crystal  case  functional  remark  maximum harmonic wavenumber ν̃_max of the defect atoms, host held fixed [cm⁻¹]  net Bader charge of that oxygen atom [e]
low-density amorphous InGaZnO4 (mass density 4.75 g/cm³) containing an O_i defect  charge -2, as an oxide ion, with O bonded to Ga at 1.85 Å, Ga at 2.10 Å, In at 2.13 Å  DFT-r2SCAN  a learned potential made the glass  596  -1.29